At the DFT-PBEsol level, Li2GaAlO4 (space group C2/m, #12) shows a theoretical bandgap energy of 4.8 eV.